Calculated properties

At the harmonic transition-state theory on rev-vdW-DF2 level, the reaction Rh(EtCp)(cod)* + O* → Rh(cyclo[C(CHCH3)CHCHCHCH])(cod)* + OH* on Rh(211) (cod: 1,5-cyclooctadiene) (remark: this method missed its lab check on barriers; an adsorbate's ring lies on the surface, and has nearly left its metal; the barrier may be far too high, as the path may not begin at the reactant's lowest pose) shows a log10 k_fwd (s⁻¹ per site, unit coverages) at 200 °C of -0.9, a log10 k_fwd (s⁻¹ per site, unit coverages) at 300 °C of 1.4 and a log10 k_fwd (s⁻¹ per site, unit coverages) at 400 °C of 3.0.
At the harmonic transition-state theory on rev-vdW-DF2 level, the splitting of adsorbed N2 into 2 adsorbed nitrogen atoms on the molybdenum (321) surface carrying 12.6 NH species per square nanometer (lateral cell area: 1.11 nm²) (remark: this method missed its lab check on clean surfaces' barriers; the barrier may be too high, as the path starts above the reactants' lowest state; the layer rearranges into a higher form than its reference, and a lower one may exist) shows a log10(k1/s⁻¹), forward step, T = 200 °C of 2.7, a log10(k1/s⁻¹), forward step, T = 300 °C of 4.3, a log10(k1/s⁻¹), forward step, T = 400 °C of 5.4 and a log10 kb (s⁻¹ per site, unit coverages) at 300 °C of -10.9.